{"formula": "cubic InAs (110)/cubic RbH (110), coincidence cell 3", "xc": "r2SCAN+rVV10", "work of separation [J/m²]": 1.01, "shortest distance across [Å]": 1.88, "interface dipole [eV]": 3.30}
{"formula": "P63/mmc Co(0001) on Pm-3m LuMg(110)", "xc": "r2SCAN+rVV10", "work of separation [J/m²]": 3.47, "shortest distance across [Å]": 2.50, "contact potential [eV]": 1.13}